DFT results

formula & space group & method & result \\
\hline
chalcopyrite LiGaTe2 & I-42d & an optimally tuned hybrid (PBE-based) & SR exact-exchange weight from optimal tuning 35.0 %; Wannier function spread (tuning orbital) 2.88 Å² \\
Ca$_4$Bi$_2$Te$_3$Br$_2$ & P$\bar{3}$m1 & optB86b-vdW & E$_{form}$ -1.47 eV atom⁻¹ \\